Computed values

Formula  Symmetry  Case  Theory  N(E) within ~0.2 eV of E_F [states/eV per atom]  Average electron speed at the Fermi level [10⁵ m/s]
AlTaCSi  R3m  on the lattice of HfTaCSi  SCAN  0.316  5.961